First-principles data

Task: estimate the r²SCAN result for B replacing S in zinc-blende ZnS (F-43m) (remark: this charge state isn't settled).
Answer: distance from the B atom to its nearest neighbour, S (charge +3) 1.85 Å and displacement of the B atom from the lattice site (charge +3) 2.30 Å